| Crystal | Space group | System | Functional | Remark | Result |
|---|---|---|---|---|---|
| YbMgGa4 | P-6m2 | - | HSE06 + spin-orbit coupling | - | ratio of a-axis electrical conductivity to relaxation time at 300 K without doping 360 ×10¹⁸ per Ω m s; ratio of a-axis electrical conductivity to relaxation time at 600 K without doping 360 ×10¹⁸ per Ω m s; ratio of a-axis electrical conductivity to relaxation time at 900 K without doping 360 ×10¹⁸ per Ω m s; c-axis electrical conductivity per relaxation time σ/τ of the undoped material at 300 K 160 ×10¹⁸ per Ω m s; c-axis electrical conductivity per relaxation time σ/τ of the undoped material at 600 K 160 ×10¹⁸ per Ω m s; c-axis electrical conductivity per relaxation time σ/τ of the undoped material at 900 K 160 ×10¹⁸ per Ω m s |
| goethite (ferric oxyhydroxide) | - | at a temperature of 600 K | r2SCAN+U | - | 50% quantile of the κL-weighted phonon frequency distribution 85 cm⁻¹; 90% quantile of the κL-weighted phonon frequency distribution 247 cm⁻¹ |
| BiRhSe | P213 | positive charge carriers (holes) | r2SCAN + spin-orbit coupling | The undoped crystal's own electrons and holes change the coefficient by 10 μV/K or more up to 10¹⁸ per cm³ at 300 K, up to 10¹⁹ at 600 K and up to 10²⁰ at 900 K, and the second set's often at heavier doping and lower temperature too. Those values hang on the gap, and on giving electrons and holes the same relaxation time. r2SCAN usually makes a gap too narrow. HSE06 gives these bands a gap of 0.54 eV | Seebeck coefficient α for a doping density of 1e+18/cm³ at 600 K 128 μV/K; Seebeck coefficient α for a doping density of 1e+19/cm³ at 600 K 250 μV/K; Seebeck coefficient α for a doping density of 1e+20/cm³ at 600 K 237 μV/K; Seebeck coefficient α for a doping density of 1e+21/cm³ at 600 K 89 μV/K |
| PtP2S6 | C2 | n-type carriers | r2SCAN + spin-orbit coupling | The undoped crystal's own electrons and holes change the coefficient by 10 μV/K or more up to 10¹⁸ per cm³ at 900 K, and the second set's often at heavier doping and lower temperature too. Those values hang on the gap, and on giving electrons and holes the same relaxation time. r2SCAN usually makes a gap too narrow. HSE06 gives these bands a gap of 1.85 eV | Seebeck coefficient α for a doping density of 1e+18/cm³ at 600 K -726 μV/K; Seebeck coefficient α for a doping density of 1e+19/cm³ at 600 K -528 μV/K; Seebeck coefficient α for a doping density of 1e+20/cm³ at 600 K -333 μV/K; Seebeck coefficient α for a doping density of 1e+21/cm³ at 600 K -152 μV/K |
| Nb5Ga4 | P63/mcm | - | r²SCAN | - | highest phonon frequency ω_max 303 cm⁻¹; mean vibrational frequency 182 cm⁻¹; ΘD from the first moment of the phonon DOS 348 K; largest phonon DOS gap 0 cm⁻¹; zero-point vibrational energy 33.8 meV atom⁻¹; mass-specific isochoric heat capacity at 298 K 0.282 J g⁻¹ K⁻¹ |
| tin(IV) iodate | P-1 | at a temperature of 300 K | r2SCAN+rVV10 | - | κL along a 2.0 W/m·K; b-axis lattice thermal conductivity 1.6 W/m·K; lattice thermal conductivity along the c axis 1.9 W/m·K |
| Ag2HgSiSe4 | I-42m | - | r2SCAN + spin-orbit coupling | The undoped crystal's own electrons and holes change the coefficient by 10 μV/K or more up to 10¹⁹ per cm³ at 600 K and up to 10²⁰ at 900 K, and the second set's often at heavier doping and lower temperature too. Those values, of which some even have their sign reversed, hang on the gap, and on giving electrons and holes the same relaxation time. r2SCAN usually makes a gap too narrow. HSE06 gives these bands a gap of 0.94 eV | intrinsic σ/τ at 300 K 0.0032 ×10¹⁸ per Ω m s; intrinsic σ/τ at 600 K 0.21 ×10¹⁸ per Ω m s; intrinsic σ/τ at 900 K 1.0 ×10¹⁸ per Ω m s |
| 8H-silicon carbide | - | - | r²SCAN | - | largest squared electromechanical coupling factor for thickness-shear vibration 0.0 %; largest thin-film piezoelectric coefficient e31,f 0.03 C/m2; maximum piezoelectric energy-harvesting figure of merit (FOM) 0 GPa |